- In6P3As2Sb in P1, Ge substituting for As, 1 in 6: PBEsol calculated E_gap (HOMO-LUMO) 0.000 eV
- KSnH in P-1, As substituting for Sn, 1 in 12: vdW-DF-cx calculated E_gap (HOMO-LUMO) 0.000 eV
- Mn3Sn2S2 in R-3m: HSE06 (remark: doubtful: the moment doesn't fit the electron count, so bands are partly filled on this k-mesh) calculated E_gap (HOMO-LUMO) 0.000 eV, highest spin moment of any atom 1.982 μB
- KOsF6 in R-3, neutral F-site vacancy (V_F), 24 atoms/cell: BEEF-vdW calculated E_gap (HOMO-LUMO) 0.134 eV
- Cd2AlBiO6 in R3, Cd-site Zn (Zn_Cd) (site 2 of 2), 1 of 8 replaced: DD-r2SCANH calculated E_gap (HOMO-LUMO) 2.853 eV
- TiSn2Pt2Se10 in P3m1, neutral Sn vacancy (site 1 of 2), 45-atom cell: PBEsol calculated E_gap (HOMO-LUMO) 0.000 eV
- NiTeO2 in P1, neutral O-site vacancy (V_O) (site 7 of 8), 32 atoms/cell: PBEsol calculated E_gap (HOMO-LUMO) 0.000 eV
- Nb8AsP7 in P1: LDA calculated E_gap (HOMO-LUMO) 0.020 eV